When an Y atom occupying a Hf lattice site next to a La atom occupying a Hf lattice site in monoclinic HfO2 in P2_1/c is calculated with DFT-HSE06, the metastable (2−/1−) defect level above the top of the valence band is 1.00 eV and the metastable (2−/1−) defect level below the bottom of the conduction band is 4.68 eV.